Computed values

Task: estimate the scalar-relativistic r2SCAN result for the B–Re pair (neutral atoms, isolated) (in the lowest electronic state located).
Answer: energy spacing of the two most stable electronic configurations identified at an interatomic distance of 1.4 Å 0.58 eV and energy spacing of the two most stable electronic configurations identified at an interatomic distance of 1.5 Å 0.31 eV

Q: What does DFT (r2SCAN) give for Si-site Mg in β-Si3N4 (No. 176) (charge 0, Cs symmetry, local vibrational mode: the 5th highest of 6, mostly of atoms other than the defect's Mg, in a phonon gap) (remark: its lab check passed, but had no case like this; a nearby empty level may soften the modes too much)?
A: The harmonic frequency is 823 cm^-1, the harmonic vibrational wavenumber after ²⁴Mg → ²⁶Mg substitution of the defect Mg atom is 820 cm^-1 and the harmonic wavenumber after ¹⁴N → ¹⁵N isotope substitution at an N site 1.92 Å from the defect Mg atom is 808 cm^-1.

Q: What does LAK on r2SCAN geometries give for an O atom (bonded to 4 In at 2.06 to 2.41 Å) in In2O3 in the amorphous state (sample 1, generated by quenching, no defect introduced) (remark: such values missed their lab check; a learned potential made the glass)?
A: The ¹⁷O quadrupolar coupling constant C_Q is -1.58 MHz.

Q: What does r2SCAN+rVV10 give for the reaction C(CH3)3* → H* + CH2C(CH3)2(g) (β-hydride elimination; the group's β H atom goes to the Si atom that bore the alkyl) at the two atoms of one dimer (Si-C(CH3)3 and Si-H) on otherwise H-covered Si(001)-2×1 (2.36 nm² cell)?
A: The zero-point energy correction to the reaction energy to the separated products is -0.17 eV.